rhombohedral GaAlO3 in R3c, ion: O, by: vacancy, directions: 1 | a learned potential (on structures that it relaxed and DFT didn't) | migration barrier for O by vacancies along the easiest path, by a learned potential: 1.60 eV